Computed values

[DFT-PBEsol] Fe₄Ga₃ in I4/mmm: K0 = 153 GPa
[DFT-PBEsol] KNa₂Sb in Fm3̄m, +1.6% biaxial strain in the (001) plane: theoretical bandgap energy = 0.66 eV [experiment: KNa2Sb (cubic, AlCu2Mn type, Fm-3m): band gap 1.0 eV (p-type)]
[PET-MAD-S 1.6 (machine-learned potential)] In2Al2N3As in Pm, -2% biaxial strain in the (001) plane: atomic volume = 14.9 Å³/atom
[CAM-B3LYP] ZnCd₂O₃ in Cmc2₁ (remark: doubtful: it includes the strain energy of another functional's geometry): alloy formation enthalpy from the P63mc parent compounds ZnO and CdO = 5.388 meV/atom
[DFT (r2SCAN)] Rb₂MgZnSTe₂ in Cm: minimum optical phonon frequency ω_min at the Γ point (imaginary modes negative) = 53.21 1/cm, ε∞ (isotropic average) = 4.520, directionally averaged long-wavelength refractive index = 2.126
[PBEsol+DMFT] ZrNb₂Al in P4/mmm: largest long-lived d-shell local moment in the paramagnetic state = 0.143 Bohr magnetons, largest instantaneous d-shell moment m_inst = 1.769 Bohr magnetons, ratio of the quasiparticle effective mass to the band mass = 1.094
[GW (G₀W₀@r2SCAN)] YSc₂InN₄ in P4mm, +1.5% biaxial strain in the (001) plane: theoretical bandgap energy = 1.43 eV
[r2SCAN+D3(BJ)] ordered BeS₀.₅Se₀.₅ in I4̄2d, +0.8% uniaxial strain along [100]: theoretical bandgap energy = 3.24 eV
[DD-r2SCANH] ordered Mg₀.₅Cd₀.₅Te in R3m: theoretical bandgap energy = 2.55 eV
[r2SCAN+SOC] Ru₃AgCu₂ in P4/mmm: atomic volume = 13.6 Å³/atom
[DFT-PBEsol] CaAl₂Te₄ in P4/nbm: atomic volume = 30.3 Å³/atom
[hybrid DFT (HSE06)] AuCu₅Al₂ in I4/mmm: density of states within about 0.2 eV of the Fermi energy = 0.254 states/eV per atom
[DFT-PBEsol] WGeSi in P4/mmm: formation energy per atom = -0.22 eV atom⁻¹
[hybrid DFT (HSE06)] Mg2ZnO3 in P-6m2, +2% biaxial strain in the (0001) plane: theoretical bandgap energy = 3.45 eV
[TPSS] Li₂CdSnSe₂Te₂ in C2: atomic volume = 29.8 Å³/atom
[PET-MAD-S 1.6 (machine-learned potential)] Rb4Na2PAs in P-6m2: Voigt–Reuss–Hill shear modulus = 9.91 GPa, E_Hill = 24.33 GPa, elastic stiffness constant C11 = 31.84 GPa, elastic stiffness constant C12 = 10.29 GPa, elastic stiffness constant C13 = 8.73 GPa, elastic stiffness constant C33 = 19.04 GPa